Simulation summary

fluorite-type F₂Pb | DFT-r2SCAN | C11 113 GPa | C12 59.2 GPa | C44 23.2 GPa [observed: C11 = 88.8 GPa (fluorite, single crystal), C12 = 46.63 GPa (cubic, single crystal, 298 K), C44 = 24.54 GPa (fluorite, single crystal)]
Pd4In3 [R-3] | DFT-r2SCAN | C15 20.0 GPa